Within harmonic transition-state theory on rev-vdW-DF2, the reaction Mo(C2H5)F3* → MoF3* + C2H5* on Mo(110) (remark: this method missed its lab check on barriers) is found to have a lg(k<sub>fwd</sub>/s⁻¹) at 200 °C of 8.3, a lg(k<sub>fwd</sub>/s⁻¹) at 300 °C of 9.2, a lg(k<sub>fwd</sub>/s⁻¹) at 400 °C of 9.8 and a log10 of the backward rate constant in site⁻¹ s⁻¹ at 300 °C and unit coverages of 6.5. Within harmonic transition-state theory on rev-vdW-DF2, the reaction cyclo[CH(O)CH2CH2CHCHCH2CH2CH]* → cyclo[CCH2CH2CH(O)CHCH2CH2CH]* + H* on Ru(0001) (remark: this method missed its lab check on barriers) is found to have a lg(k<sub>fwd</sub>/s⁻¹) at 200 °C of 12.6, a lg(k<sub>fwd</sub>/s⁻¹) at 300 °C of 12.7, a lg(k<sub>fwd</sub>/s⁻¹) at 400 °C of 12.8 and a log10 of the backward rate constant in site⁻¹ s⁻¹ at 300 °C and unit coverages of 7.7. the reaction Rh(Cp)* → Rh* + (Cp)* on Rh(111) was studied in harmonic transition-state theory on rev-vdW-DF2 (remark: this method missed its lab check on barriers; DFT didn't follow the whole path), where its lg(k<sub>fwd</sub>/s⁻¹) at 200 °C equals 4.7, its lg(k<sub>fwd</sub>/s⁻¹) at 300 °C equals 5.9, its lg(k<sub>fwd</sub>/s⁻¹) at 400 °C equals 6.7 and its log10 of the backward rate constant in site⁻¹ s⁻¹ at 300 °C and unit coverages equals 7.3. the ring-opening step cyclo[CCHCH(O)CHCHCH]* -> CHCHCHCCHCHO* on the Ir(111) surface was studied in harmonic transition-state theory on optB88-vdW//rev-vdW-DF2 (remark: the same calculation in rev-vdW-DF2 missed its lab check on barriers), where its lg(k<sub>fwd</sub>/s⁻¹) at 200 °C equals 3.6, its lg(k<sub>fwd</sub>/s⁻¹) at 300 °C equals 5.3, its lg(k<sub>fwd</sub>/s⁻¹) at 400 °C equals 6.6 and its base-10 logarithm of the reverse reaction rate constant in s⁻¹ at 300 °C equals 0.1.